Simulation summary

hexagonal vanadium diboride was studied in PBEsol + Boltzmann transport (remark: the same calculation in r2SCAN missed its lab check), where its phonon-limited resistivity at 295 K (along a) equals 8.00 μΩ cm, its phonon-limited resistivity at 295 K (along c) equals 6.01 μΩ cm and its phonon-limited resistivity at 295 K (averaged over directions) equals 7.21 μΩ cm.